Calculated properties

Compound  Case  Functional  Remark  Result
amorphous form of Ga2O3  Ga atom (bonded to 5 O; 3.79 Å from the defect) at an O vacancy holding one H (charge +1; as H on metal; the missing O was bonded to 3 Ga; nearest metals Ga at 1.8 Å, Ga at 2.2 Å, Ga at 2.3 Å, Ga at 3.1 Å and Ga at 3.6 Å)  LAK on r²SCAN geometries  such values missed their lab check; a learned potential made the glass  ⁷¹Ga C_Q 11.8 MHz
amorphous In-Ga oxide (In:Ga = 1:5)  Ga atom (neighbours O at 1.86, 1.86 and 1.87 Å; H at 1.55 Å; nearest metal Ga at 3.23 Å; 1.55 Å from the defect) at an O vacancy holding one H (charge +1; as H on metal; the missing O was bonded to 1 In and 2 Ga; nearest metals Ga at 1.7 Å, In at 2.2 Å, Ga at 2.8 Å, Ga at 3.0 Å and Ga at 3.3 Å)  DFT (r2SCAN)  such values missed their lab check; a learned potential made the glass; includes a lasting rearrangement of the glass; the sign means little, as η is near 1  ⁷¹Ga C_Q -28.1 MHz; quadrupole asymmetry parameter η 0.94
gallium zinc oxide (amorphous, 5 Ga per 1 Zn)  Ga atom (bonded to 5 O; 3.69 Å from the defect) at an O vacancy (charge +2; the missing O was bonded to 3 Ga; nearest metals Ga at 1.9 Å, Ga at 2.2 Å, Ga at 2.3 Å, Ga at 3.0 Å and Ga at 3.5 Å)  DFT (r2SCAN)  such values missed their lab check; a learned potential made the glass  ⁷¹Ga C_Q -17.0 MHz; quadrupole asymmetry parameter η 0.52
amorphous InGaZnO_x (In/Ga/Zn molar ratio 1/4/1)  Ga atom (bonded to 4 O at 1.83 to 1.91 Å) (the 2nd highest in coupling of 3 such), pristine, quenched model 8  LAK on r²SCAN geometries  such values missed their lab check; a learned potential made the glass  ⁷¹Ga C_Q 10.7 MHz
gallium zinc oxide (amorphous, 2 Ga per 1 Zn)  Ga atom (bonded to 4 O at 1.82 to 1.90 Å), pristine, quenched model 3  LAK on r²SCAN geometries  such values missed their lab check; a learned potential made the glass  ⁷¹Ga C_Q -16.5 MHz